Calculations on the gas-phase formation of MoO₂(PH₂)Br and HBr from MoO₂Br₂ and PH₃ by protonolysis with ωB97X-D3(BJ) yield a r_H–Br (new bond in product 2) of 1.42 Å and a MBO(H–Br) for the new bond in the second product of 0.99.

With r2SCAN+rVV10, we obtain for the removal of one surface atom as AuH(g) on bare Au(100) following hydrogen adsorption, 8.9 × 10¹⁴ cm⁻² H added (cell area 1.34 nm²) (remark: not checked against measurements; an upper bound) an energy cost of removal at the easiest site found, with any ligands abstracted from the surface of 2.95 eV.

With r²SCAN, we obtain for interstitial K near the Si(001)/Si₄O₅N₂ interface (0.3 Å into the Si from interface 2, bonded to 1 H + 2 N + 6 O at charge +1, bonded to 1 H + 2 N + 2 O + 2 Si at charge -1) (remark: one site in one model; includes a wider rearrangement of the stack; its depth differs with its charge; the same calculation in HSE06 missed its lab check) an effective U for charge state 0 of -2.01 eV.

With PBEsol ΔSCF on r2SCAN geometries, we obtain for an added N atom (bonded to 4 W at 1.93 to 2.20 Å; in the electrode's outer plane that the polarization points towards) at N on O's site (in the electrode's outer plane that the polarization points towards) in a stack of W(001)/o-Hf₀.₅Zr₀.₅O₂/W(001) heterostructure with excess O at an areal density of 6.0 nm⁻² (remark: atoms' shifts narrowly missed their lab check; one small model of the interface; the stack has a lower, rebuilt form; includes a wider rearrangement of the stack; atoms move off their sites; the oxide's binding energies are probably too high) a N 1s core-electron binding energy (CEBE) from the Fermi level, with one-line calibration to experiment of 397.80 eV.